DFT results

O-vacancy defect near the interface of an amorphous Y₂O₃ film on amorphous SiO₂, 4-coordinated site (all Y) in amorphous Y₂O₃, 2.7 Å away from interface 1
functional: hybrid DFT (HSE06)
remark: one site in one model; a metastable level; a nearby site is lower; a lower state of another sort isn't counted; this method missed its lab check
vertical CTL (+1 → 0) referenced to the VBM of a-Y₂O₃: 4.49 eV
lattice relaxation energy following the vertical +1 → 0 transition: 0.92 eV
vertical CTL (0 → +1) referenced to the VBM of a-Y₂O₃: 2.62 eV
lattice relaxation energy following the vertical 0 → +1 transition: 0.95 eV
ΔQ between the relaxed geometries of charge states +1 and 0: 3.7 amu^½ Å